DFT results

| compound | case | theory | shortest bond from adsorbate P to surface Zn [Å] | largest change in P-H bond length on adsorption [Å] |
|---|---|---|---|---|
| PH3 adsorbed on bare zinc-blende ZnS(110) | coverage 0.82 per nm², intact | r2SCAN+rVV10 | 2.44 | -0.012 |